DFT results

- Mg3Pt2Zr (Pmc2_1, orthorhombic): PBEsol Debye temperature from elastic constants 229.8 K
- CSnY2 (R-3m, rhombohedral), (11-20) slab, 5.4 Å thick film: HSE06 workfunction 2.74 eV
- MnTa (Pm-3m, cubic), (110) slab, 8.6 Å thick film: optB88-vdW density of electronic states g(E) within roughly 0.2 eV on either side of the Fermi level 0.811 states/eV per atom, degree of spin polarisation around E_F -26.43 %, largest local spin magnetic moment μ_spin 1.497 Bohr magnetons
- CFe2Si2Y2 (C2/m, monoclinic), neutral yttrium vacancy, 28-atom cell, chemical potentials of the pure elements: HSE06 (remark: doubtful: it includes the strain energy of another functional's geometry) energy of formation 4.89 eV
- AlCu6Sn (P-6m2, hexagonal): PBEsol computed E_gap 0.00 eV
- Sb2Sc3Te (P6_3/mmc, hexagonal): LDA density of electronic states g(E) within roughly 0.4 eV on either side of the Fermi level 0.417 states/eV per atom
- Cs2PoAt6 (Fm-3m), (111) surface, 20.7 Å film: PBEsol (remark: doubtful: the cell isn't fully relaxed) CBM depth below vacuum 4.54 eV
- In3Pt2Sr (Cmcm, orthorhombic), (110) slab, 13.5 Å thick film: r2SCAN+SOC workfunction 2.61 eV
- In2SnTeO8 (Cmmm), (010) surface, 3.5 Å film: HSE06 IP 7.49 eV
- BNi2Pd (Cmcm, orthorhombic), (001) slab, 13.3 Å thick film: optB88-vdW (remark: doubtful: it includes the strain energy of another functional's geometry) specific surface energy 2.35 J/m^2
- TiTaC (P3m1): r²SCAN a-axis length 3.078 Å, length of lattice vector c 4.916 Å
- Au2BaMgZn2 (P-3m1, trigonal), (10-10) slab, 15.6 Å thick film: HSE06 workfunction 3.68 eV
- Hf4S10Sn (C2/m, monoclinic): HSE06+D3 mean spacing of neighbouring layers 6.051 Å
- AgHg2InS4 (I-42m, tetragonal), neutral interstitial krypton atom, 32-atom host supercell: r²SCAN maximum host-atom displacement 1.822 Å
- Al3As6Ga4Sb (R3m, rhombohedral), substitutional zinc impurity at the gallium site (site 1 of 4), sublattice concentration 1/12: r2SCAN+D3(BJ) computed energy gap between occupied and unoccupied states 0.000 eV
- ordered GeTe0.75S0.25Se (P1, triclinic): HSE06+D3(BJ) computed E_gap 1.38 eV